Simulation summary

CuSnO2 (P4mm), free-standing 2D crystal, 1 ML by PBE+D3(BJ) (remark: doubtful: the k-mesh, or the interpolation on it, may be too coarse) → E_vac − EF 5.09 eV
FeB (001) surface (Pnma), 4.0 Å thick film by revPBE → E_vac − EF 4.47 eV; vs lab value: FeB (Pnma): work function = 3.6 eV
SbNbS4 (P2/m), free-standing 2D crystal, 3L by r2SCAN+D3(BJ)-ATM+SOC → E_vac − EF 5.66 eV
zinc-blende GaBi (110) surface, 13.4 Å thick film by DFT-LDA → E_vac − EF 4.13 eV
ZnIn2S4, Al substituting for Zn in a sheet, 1 in 4 by PW91 (remark: doubtful) → E_vac − EF 5.35 eV
CoNiSi4 (P4/mmm), (101) surface, 6.2 Å film by DFT-LDA → E_vac − EF 5.10 eV
Au2CuSn3 (P-3m1), (10-10) surface, 7.4 Å film by DFT (PBEsol) → E_vac − EF 4.26 eV
FeRu3, (0001) film, about 8 Å thick by DFT (PBE) (remark: doubtful) → E_vac − EF 5.05 eV
C54 TiSi2 (010) surface, 10.2 Å thick film by DFT (PBE) → E_vac − EF 4.59 eV; vs lab value: TiSi2 (Fddd): work function = 3.95 eV
WC-type NbN (11-20) surface, 8.8 Å thick film by DFT (r2SCAN) → E_vac − EF 4.15 eV; vs lab value: NbN (phase not stated): work function = 3.92 eV
HfTiGe2Si2 (110) surface (F222), 8.6 Å thick film by DFT (r2SCAN) → E_vac − EF 4.11 eV
gamma-CuTi-type ZrAg (110) surface, 7.3 Å thick film by DFT-LDA → E_vac − EF 4.38 eV
SrBi3, (111) thin film, around 12 Å in thickness by DFT (PBEsol) → E_vac − EF 3.74 eV
TaNbN (11-20) surface (P3m1), 7.8 Å thick film by BLYP → E_vac − EF 2.90 eV
PtPdGeSi (100) surface (Pmn21), 7.2 Å thick film by DFT (PBEsol) → E_vac − EF 4.66 eV
rock-salt ScN (Fm-3m), (001) surface, 13.4 Å film by DFT (PBEsol) → E_vac − EF 3.58 eV